{"compound": "SrNiMnZn", "space_group": "R3m", "method": "DFT-LDA", "E_f [eV/atom]": 0.13}
{"compound": "ordered HfS0.5Se1.5", "space_group": "P-1", "method": "DFT-LDA", "remark": "doubtful: it includes the strain energy of another functional's geometry", "E_f [eV/atom]": -1.40}
{"compound": "GeSn2Se2Te", "space_group": "P3m1", "method": "HSE06 hybrid DFT", "remark": "doubtful: it includes the strain energy of another functional's geometry", "E_f [eV/atom]": -0.28}
{"compound": "Mg3ZnO4", "space_group": "Pmmm", "method": "HSE06 hybrid DFT", "E_f [eV/atom]": -2.50}
{"compound": "Na2HgSiTe4", "space_group": "I-42m", "method": "HSE06 hybrid DFT", "E_f [eV/atom]": -0.49}
{"compound": "ordered PtS0.25Se1.75", "space_group": "P3m1", "method": "optB88-vdW", "remark": "doubtful: it includes the strain energy of another functional's geometry", "E_f [eV/atom]": -0.36}
{"compound": "Ca2MgO3", "space_group": "P-3m1", "method": "HSE06 hybrid DFT", "E_f [eV/atom]": -2.85}
{"compound": "V2PdGa", "space_group": "P4/mmm", "method": "WC", "remark": "doubtful: it includes the strain energy of another functional's geometry", "E_f [eV/atom]": -0.28}
{"compound": "BaNiZnAs2", "space_group": "I-4m2", "method": "DFT (PBEsol)", "E_f [eV/atom]": -0.61}
{"compound": "Ca6MgCd3InGa", "space_group": "I4mm", "method": "r2SCAN meta-GGA", "E_f [eV/atom]": -0.37}
{"compound": "InGeTe", "space_group": "R-3m", "method": "rev-vdW-DF2", "remark": "doubtful: it includes the strain energy of another functional's geometry", "E_f [eV/atom]": -0.15}
{"compound": "Mn4BC", "space_group": "I422", "method": "r2SCAN meta-GGA", "E_f [eV/atom]": 0.15}
{"compound": "Hg2ZnCd3Se6", "space_group": "P1", "method": "DFT (PBEsol)", "E_f [eV/atom]": -0.46}
{"compound": "HfNiAl5", "space_group": "P4/mmm", "method": "DFT-LDA", "E_f [eV/atom]": -0.45}
{"compound": "Ti3SeS5", "space_group": "R3", "method": "r2SCAN+D3(BJ)", "E_f [eV/atom]": -1.54}
{"compound": "Na2HfAs2", "space_group": "P-3m1", "method": "PET-OMat-S (machine-learned potential)", "E_f [eV/atom]": -0.57}
{"compound": "CsNO3", "space_group": "R32", "method": "HSE06 hybrid DFT", "E_f [eV/atom]": -1.00, "lab value": "CsNO3 (P31): formation enthalpy -118.11 kcal/mol, or -1.0244 eV/atom (298 K)"}
{"compound": "InAlSSe", "space_group": "Pm", "method": "r2SCAN+rVV10", "remark": "doubtful: it includes the strain energy of another functional's geometry", "E_f [eV/atom]": -0.79}
{"compound": "Na2PtS2", "space_group": "Immm", "method": "DFT (PBEsol)", "E_f [eV/atom]": -0.87}
{"compound": "Mg2Zr2Hg", "space_group": "I4/mmm", "method": "revTPSS", "E_f [eV/atom]": -0.10}
{"compound": "δ-TaNO", "method": "r2SCAN meta-GGA", "E_f [eV/atom]": -2.13}
{"compound": "Mo3Ag2Cu3", "space_group": "Amm2", "method": "r2SCAN meta-GGA", "remark": "doubtful: it includes the strain energy of another functional's geometry", "E_f [eV/atom]": 0.46}
{"compound": "InSb3SeTe5", "space_group": "Pm", "method": "r2SCAN+D3(BJ)", "E_f [eV/atom]": -0.23}
{"compound": "Zr2TaSi2", "space_group": "P4/mbm", "method": "PET-OMat-S (machine-learned potential)", "E_f [eV/atom]": -0.84}
{"compound": "Ag2HfAs2", "space_group": "P-3m1", "method": "r2SCAN meta-GGA", "E_f [eV/atom]": -0.37}
{"compound": "TaVMoCu", "space_group": "F-43m", "method": "SCAN", "E_f [eV/atom]": 0.06}
{"compound": "TaNbWRu3", "space_group": "Pm", "method": "HSE06 hybrid DFT", "remark": "doubtful: it includes the strain energy of another functional's geometry", "E_f [eV/atom]": -0.34}
{"compound": "Mn2FeZn", "space_group": "F-43m", "method": "DFT (PBEsol)", "remark": "doubtful", "E_f [eV/atom]": 0.12}
{"compound": "ordered W0.5Mo0.5", "space_group": "C2/m", "method": "HSE06 hybrid DFT", "remark": "doubtful: it includes the strain energy of another functional's geometry", "E_f [eV/atom]": 0.00}
{"compound": "Ca2Au3Ga", "space_group": "Cm", "method": "DFT (PBEsol)", "E_f [eV/atom]": -0.71}
{"compound": "Ti2Ru3P2", "space_group": "R3m", "method": "HSE06 hybrid DFT", "E_f [eV/atom]": -0.96}
{"compound": "Zr2VSi2", "space_group": "P4/mbm", "method": "DFT (PBEsol)", "E_f [eV/atom]": -0.83}